Simulation summary

HfZrMo2 in P4/mmm, on the lattice of HfTaMo2
functional: PBEsol
basal-plane ρλ: 4.189 10⁻¹⁶ Ω m²
ρλ figure of merit for c-axis transport: 4.012 10⁻¹⁶ Ω m²